Crystal, Case, Functional, Remark, log10 of the rate constant from the adsorbed state in s⁻¹ at 250 °C
a-SiO2 with an OH site density of 4.1 sites/nm², "reaction O-[C3H9Si]* + Zr(NMe2)4 → O-Zr(NMe2)3* + [C3H9Si]NMe2 (Zr(NMe2)4 = tetrakis(dimethylamido)zirconium) at a full inhibitor layer of (dimethylamino)trimethylsilane (bound by SiMe3(NMe2) + H* → SiC3H9* + C2H7N; 2.8 per nm²), less one molecule per cell,, 1.45 nm² supercell, gas pressure 10 Pa", transition-state theory on ωB97M-V//r²SCAN+rVV10, not checked against measurements; one patch of a glass that a learned potential made; the slab has a lower form; with estimated vibrations, -10.7